Within r2SCAN ΔSCF on r2SCAN+rVV10 geometries, a surface Zr atom (bonded to 6 O, and to N of the adsorbate; 0.8 Å below the adsorbate-free surface's top heavy atom; one of 2 alike) beside intact adsorbed Zr(NMe2)4 on pristine (-111) facet of m-ZrO2 (coverage 0.75 × 10¹⁴ cm⁻²) (remark: its lab check passed, but had no case like this; at best metastable, as a reacted form is lower; less sure for a transition metal in a compound) is found to have a Zr 3d5/2 binding energy shift relative to the substrate peak of -0.27 eV, an initial-state Zr 3d5/2 chemical shift referenced to the substrate signal of -0.24 eV and a core-hole screening contribution to the Zr 3d5/2 BE shift relative to the substrate signal of -0.03 eV.